4H-SiC (P63mc), Ti on Si's site next to interstitial O, in its lowest form at each charge by DD-r2SCAN (remark: not checked against measurements) -> algebraically smallest eigenvalue of Pij, the elastic dipole tensor, in the +1 charge state with EF at the valence-band edge (positive if the crystal expands) 4.5 eV, median eigenvalue of Pij for q = +1 and EF = Ev (positive = lattice expansion) 20.3 eV, P1 in the +1 charge state for EF = Ev (elastic dipole principal values ordered P1 ≥ P2 ≥ P3, positive for dilatation of the crystal) 38.0 eV
N on O's site near the interface of monoclinic HfO2(001) on amorphous SiO2, 0.5 Å into the monoclinic HfO2 from interface 2, at a site bonded to 2 Hf + 1 Si by HSE06 (remark: one site in one model) -> spin-only total magnetic moment of the supercell, charge state +1 0.00 μB, length of the shortest bond formed by the N atom, with Si, charge state +1 1.661 Å, IAO partial charge on N (charge state +1) -1.04 e
non-crystalline In2O3, reaction In-O + H2 → In-H + H-O of one molecule with one In-O bond, at one 2.13 Å bond picked for a low transition state, with the attacked In bonded to 5 O, and the leaving O to 4 In at angles of 102°, 112° and 141° to the bond, at the transition state by r2SCAN+rVV10 (remark: a learned potential made the glass; other bonds change too; reducing the cations instead may be far more favourable) -> imag. freq. (rest of host fixed) 277 cm⁻¹, In(attacked)–O(leaving) distance 3.46 Å, distance between the attacked In and the attacking H of the molecule 2.66 Å, distance d(H–H) between the molecule's attacking atom and the atom being transferred 0.76 Å, distance between the leaving O and the transferred H 1.85 Å
thermal atomic layer deposition of iridium on Ir(100) using CpIr(CO)2 followed by O2 and then H2, doses: 10 Pa for 2 s then 100 Pa for 10 s then 100 Pa for 10 s, with 5 s purges by a mean-field microkinetic model on r2SCAN+rVV10//rev-vdW-DF2 (worse than guessing on published processes) (remark: this model missed its lab check; the precursor already loosens a ligand as it lands; the model has no sink for the precursor's carbon, so any that stays limits growth; no sign that the precursor is stable) -> upper edge of the ALD window within the scanned range of 50 to 400 °C 400 °C
InGaZnO4 (No. 10), Li–Sn defect pair (Li_{Zn}–Sn_{Ga}), Ga and Zn ordered in rows, charge +1, spin 1/2, about C1 symmetry, nucleus: In with 6 O at 2.15 to 2.24 Å, 4.61 Å from the atom with the most spin by PBEsol on HSE06 geometries (remark: the isotropic part lacks core polarization) -> A_iso(¹¹⁵In) -32.3 MHz, ¹¹⁵In dipolar hyperfine coupling T (A∥ = A_iso + 2T) 0.76 MHz
Si0.5Ge0.5(100)-(2×1) slab whose dimer atoms each carry one Cl, Ga atom (in C2H6Ga; bonded to 2 C, and to 2 Cl of the surface) of reacted GaMe3 (split into C2H6ClGa (with Cl from the slab, on Cl) and CH3 (on Ge)), coverage 0.82 per nm² by r2SCAN on r2SCAN+rVV10 geometries (remark: one random arrangement of the alloy; other products may be lower) -> Bader atomic charge q(Ga) in the electronic ground state 1.34 e, Bader charge on core-ionised Ga, counting the hole's positive charge 1.60 e, adsorbate Bader electron gain in the core-hole state (overstates charge transfer) 0.33
diamond-cubic Ge (Fd-3m), P on Ge's site next to Sb on Ge's site, at the measured lattice, charge 0, C3v symmetry, local vibrational mode: the only one, 2-fold degenerate by r²SCAN -> kinetic energy distribution (KED) fraction for the P atom in the defect 0.76, fraction of the mode's kinetic energy on a Ge atom 2.35 Å from the defect's P atom (largest fraction among 3 such atoms) 0.07, 2nd largest fractional contribution to the mode kinetic energy among the 3 Ge neighbours 2.35 Å away from the P of the defect 0.07, kinetic energy fraction of the mode localised on the 3rd largest contributor of the 3 Ge neighbours at 2.35 Å from the defect P 0.07
amorphous In-Ga-Zn-O (In:Ga:Zn = 3:1:1), O atom (bonded to 2 In and 1 Ga; 1.63 Å from the defect) at interstitial H (charge +1; as a hydroxyl; nearest metals In at 2.6 Å, Ga at 2.7 Å, In at 2.7 Å, In at 2.8 Å and In at 2.8 Å) by LAK on r2SCAN geometries (remark: such values missed their lab check; a learned potential made the glass) -> ¹⁷O QCC (C_Q) 4.08 MHz
tetragonal (P42/nmc) ZrO2 with Sn on 6.25% of the cation sites, clamped to the polar phase's (111) plane at -2% biaxial strain, in its own lowest orientation, one quasi-random Zr30Sn2O64 cell by LDA (remark: not checked against measurements) -> pseudocubic short-axis length 5.013 Å, second-longest pseudocubic lattice parameter 5.020 Å, longest pseudocubic axis 5.119 Å
C at an interstitial site near the interface between (0001)-oriented 4H-SiC and its Al2O3 overlayer, 1.7 Å into the 4H-SiC from interface 2, the C face, (000-1), of 4H-SiC against Al2O3, bonded to 2 C at charge +2, bonded to 2 C + 1 Si at charge -2 by HISS (remark: one site in one model; shallow levels aren't counted; includes a wider rearrangement of the stack; the defect moves or rebonds away from this site) -> thermodynamically stable charge state with EF at the 4H-SiC valence band maximum 2 e, most stable charge state when EF lies at the CBM of 4H-SiC -2 e
coherent Si0.75Ge0.25/Si(001) heterostructure with Si0.75Ge0.25 strained to the substrate, Si atom (bonded to 3 Si at 2.34 to 2.43 Å; 2.1 Å from the defect's centre; 7.6 Å into the Si0.75Ge0.25 from the other interface) at a Si vacancy (charge -2; 7.6 Å into the Si0.75Ge0.25 from the interface) in a stack by r2SCAN ΔSCF on HSE06 geometries (remark: atoms' shifts narrowly missed their lab check; one small model of the interface; the frozen core made Si's shifts 12% too large in test molecules) -> Si 2p core-level shift relative to the same atom in the defect-free structure -0.87 eV
amorphous In-Ga oxide (In:Ga = 1:2), O atom (bonded to 1 In and 2 Ga; 3.57 Å from the defect) at interstitial H (charge +1; as a hydroxyl; nearest metals Ga at 2.3 Å, Ga at 2.4 Å, In at 2.5 Å, Ga at 3.0 Å and In at 3.0 Å) by LAK on r2SCAN geometries (remark: such values missed their lab check; a learned potential made the glass) -> ¹⁷O QCC (C_Q) 5.48 MHz
O-vacancy center plus extra F in the near-interface region of the Si4O5N2/Si(001) structure, 0.6 Å into the amorphous Si4O5N2 from interface 1 by r²SCAN (remark: one site in one model; shallow levels aren't counted) -> most stable defect charge state with the Fermi energy at the top of the silicon valence band 1 e, most stable charge state for a Fermi level at the Si conduction-band edge -1 e
reaction NiCp(NO)* → Ni(cyclo[CCHCHCHCH])(NO)* + H* on Si-terminated NiSi2(111) precovered with 5.2 I per nm², 1.15 nm² cell by RPBE//rev-vdW-DF2 (remark: it binds differently on the clean surface) -> change in transition-state energy from the clean surface, with both energies relative to the gas 1.35 eV
diamond cubic Si (No. 227), Au–Li defect pair (Au_{Si}–Li_{i}), charge -1, spin 1/2, about C1 symmetry, nucleus: Si with 4 Si at 2.36 to 2.37 Å, 5.85 Å from the atom with the most spin by PBEsol on HSE06 geometries (remark: the isotropic part lacks core polarization) -> isotropic ²⁹Si hyperfine parameter A_iso -19.0 MHz, anisotropic ²⁹Si hyperfine constant b (A∥ = a + 2b) -3.32 MHz
outward diffusion of Cl at the Al/Ni-terminated NiAl(110) surface, 1.4 Cl atoms/nm², from its most stable site 2.15 to 4.3 Å deep to that on the surface by r2SCAN+rVV10 on rescaled rev-vdW-DF2 geometries (remark: not checked against measurements; the saddle leads to a state with a displaced host atom; not the effective barrier, as the route passes a lower minimum that would trap the atom) -> energy of the saddle point relative to the starting site, without zero-point energy 0.14 eV
Al(CH3CH(CH2)CH3) adsorbed on Al/Cu-terminated θ-CuAl2(101) by rev-vdW-DF2 -> net adsorbate charge (Bader partitioning of the electron density) 0.43 e, adsorption-induced work function shift Δφ for a surface area of 1.41 nm² per adsorbate -0.16 eV, top harmonic vibrational frequency of the adsorbed species 3003 cm⁻¹
the aqueous oxidation of the Ge-H bond of GeH2(GeH3)-H (a cluster model of germanium) by H2SO5, 3 further explicit waters, etchant at 1 mol/L, its parts already together, one-step oxidation by ωB97M-V/C-PCM//B3LYP-D4 (remark: this method missed its lab check) -> relative Gibbs energy of the pre-reactive complex (25 °C, separated reactants as zero) 36.0 kJ mol⁻¹, G(product complex) − G(separated reactants) at 25 °C -358.3 kJ mol⁻¹
α-quartz SiO2 (No. 154), P–P defect pair (P_{Si}–P_{Si}), net spin 1 μB at charge -1 and 0 μB at charge -2, in a metastable form at charge -2 by HISS (remark: one charge is never the lowest (negative U); it has rearranged away from the named sites; such values missed their lab check) -> reorganization energy in charge state -1, from the optimized geometry of charge state -2 2.40 eV, reorganization energy in charge state -2, from the optimized geometry of charge state -1 2.80 eV
monoclinic HfO2 (No. 14), Si–H defect pair (Si_{Hf}–H_{i}), net spin 1 μB at charge 0 and 0 μB at charge -1 by DD-r2SCAN (remark: one charge is never the lowest (negative U); such values missed their lab check) -> reorganization energy in charge state 0, from the optimized geometry of charge state -1 2.30 eV, reorganization energy in charge state -1, from the optimized geometry of charge state 0 2.94 eV
[VO(C2O4)(H2O)3] in aqueous solution, distorted octahedral, doublet, ligand bound by 2 carboxyl O; ligand, in any protonation state: oxalate by ωB97M-V/SMD//B3LYP-D4 with no outer waters -> Wiberg bond order of the V–O(carboxyl) bond 0.46, Wiberg bond index (WBI) of the V–oxo bond 2.08, V–Ow Wiberg bond index (min) 0.16, maximum V–OH₂ Wiberg bond index 0.30
the reaction Co(acac)3* → Co(acac)2* + acac* on Co/Si-terminated CoSi2(110), acac: acetylacetonate by rev-vdW-DF2 (remark: DFT didn't follow the whole path) -> Co-O bond length in the transition state (breaking bond) 3.01 Å, magnitude of the TS imaginary frequency with the slab atoms held fixed 109 cm⁻¹, net Bader charge on the adsorbate in the activated complex -2.76 e, zero-point vibrational energy correction to the forward reaction barrier -0.07 eV
amorphous In-Zn oxide (In:Zn = 1:2), Zn atom (bonded to 5 O; to 4 O without the defect; 3.85 Å from the defect) at an O vacancy (charge +2; the missing O was bonded to 1 In and 3 Zn; nearest metals Zn at 1.6 Å, Zn at 2.2 Å, Zn at 2.2 Å, In at 3.2 Å and In at 3.3 Å) by LAK on r2SCAN geometries (remark: such values missed their lab check; a learned potential made the glass; includes a lasting rearrangement of the glass) -> ⁶⁷Zn quadrupole coupling C_Q (eQV_zz/h) -22.6 MHz
diamond (C), Mg–N defect pair (Mg_{C}–N_{C}), charge -1, atom: N with 3 C at 1.48 Å and 1 Mg at 1.81 Å, part of the defect by HSE06 ΔSCF on r2SCAN geometries (remark: such values missed their lab check; one k-point can split like atoms by about 0.3 eV) -> N 1s binding energy minus that of nitrogen substituting for carbon in charge state +1 -3.89 eV
PtAl2 (No. 225), fluorite-type structure, in shear on (111) along [11-2], other stresses relaxed by r²SCAN (remark: past the first instability in r2SCAN) -> volumetric strain at a shear strain of 17.5% -0.1 %, volumetric strain at a shear strain of 21% -0.3 %, volumetric strain at a shear strain of 24.5% -0.6 %, volumetric strain at a shear strain of 28% -1.2 %, volumetric strain at a shear strain of 31.5% -1.7 %, volumetric strain at a shear strain of 33% -2.1 %
the aqueous half-reaction [SbOF4(OH)]²⁻ + 2 H⁺ + 2 e⁻ ⇌ [SbF4(OH)]²⁻ + H2O by r2SCAN-D4/SMD//B3LYP-D4 with 12 explicit outer waters (remark: the method's mean absolute error on like measurements is 0.30 V) -> standard electrode potential relative to the standard hydrogen electrode (SHE) 0.52 V
gas-phase dissociative ionization e⁻ + ScH(NMe2)2 → ScH(NMe2)⁺ + NMe2 + 2 e⁻ by ωB97M-V//ωB97X-D3(BJ) (remark: not checked against measurements) -> 0 K thermochemical threshold energy 9.62 eV
free-standing ZrO2 slab (parent phase: monoclinic P21/c, orientation: (-111), cation layers: 6), with 2 H2O taken up on each face, doped with 2 Al for Zr and 1 O vacancy per 44 Å² cell, dopants in the middle layers by r2SCAN+rVV10 (remark: not checked against measurements; sensitive to the arrangement of H; the k-mesh can miss a band edge) -> mean ionization potential (IP) of the top and bottom surfaces 6.50 eV, average electron affinity (EA) of the top and bottom surfaces 2.25 eV, calculated band-gap energy (counting any surface states) 4.2 eV
monoclinic ZrO2, F–La defect pair (F_{O}–La_{Zr}), charge +1, spin 1/2, on the O site with 3 Zr at a mean 2.09 Å, about C1 symmetry, nucleus: Zr with 7 O at 2.03 to 2.47 Å, 2.06 Å from the atom with the most spin by HSE06 (remark: a lower, rearranged state exists; the isotropic part is numerically unsure by about 3 MHz; the isotropic part lacks core polarization) -> a_iso(⁹¹Zr) 15.2 MHz
initially bare Al(111), then modified (added F: 4.8 per nm²), recoil ejection of F from the surface, kick along the outward normal to the F atom, which has 1 F-Al bond to the surface and is outermost, 0.83 nm² cell at 0 K by PBEsol on r2SCAN geometries (remark: the same calculation in r2SCAN missed its lab check on differences between elements' cohesive energies) -> energy to remove a neutral F atom to infinity without relaxation 7.27 eV
indium zinc oxide (amorphous, 2 In per 1 Zn), In atom (bonded to 5 O; 3.76 Å from the defect) at interstitial H (charge -1; as H on metal; nearest metals In at 1.8 Å, In at 1.8 Å, In at 3.2 Å, In at 3.5 Å and In at 3.6 Å) by LAK on r2SCAN geometries (remark: such values missed their lab check, which had only other elements; a learned potential made the glass; usually not the lowest form at this charge; includes a lasting rearrangement of the glass) -> quadrupole coupling constant C_Q of ¹¹⁵In -118 MHz
wurtzite GaN, Fe–Sc defect pair (Fe_{Ga}–Sc_{Ga}), charge 0, spin 5/2, about C1 symmetry, nucleus: Ga with 4 N at 1.94 to 1.95 Å, 3.16 Å from the atom with the most spin, mean of 2 alike by r2SCAN on HSE06 geometries -> ⁶⁹Ga quadrupole coupling constant 2.79 MHz, spin density integrated over the atom's Voronoi cell 0.010 electrons